Simulation summary

| Compound | System | Method | Remark | Mean F-W ICOHP (added F bonded to 1 W) [eV] | Mean F-W bond order ICOBI (added F bonded to 1 W) |
|---|---|---|---|---|---|
| bare W(100) following fluorine adsorption, 7.5 × 10¹⁴ cm⁻² F added | A = 0.80 nm² per surface cell | r2SCAN+rVV10 | from a provisional projection; r2SCAN+rVV10's magnetism here may be an artefact | -6.34 | 0.72 |